Calculated properties

compound, space group, case, theory, remark, defect formation energy [eV]
Cr₄Hf₂Ge₅, Ibam, "neutral Hf vacancy defect, 44-atom simulation cell, with respect to the elemental phases", MACE-MPA-0 (machine-learned potential), -, 2.3
Ta₃NbO₁₀, P1, "neutral Ta vacancy defect (site 1 of 3), 28-atom simulation cell, with respect to the elemental phases", optB86b-vdW, doubtful: it includes the strain energy of another functional's geometry, 13.7
Sn₃PtS₆Te₂, Cm, "neutral S vacancy defect (site 1 of 4), 24-atom simulation cell, with respect to the elemental phases", BLYP, doubtful: it includes the strain energy of another functional's geometry, 1.5
La5Rh2Au, Fmmm, "neutral Au-on-La antisite (site 1 of 3), 32-atom cell, from the pure elements", PET-OMat-S (machine-learned potential), -, -1.2